Simulation summary

Q: What does EAM (force field) give for monoclinic Al12Co2Ni in C2/m, #12 (remark: doubtful: it relaxed to a cell whose proportions differ from the given one's by over 8%)?
A: The bulk modulus is 99 GPa.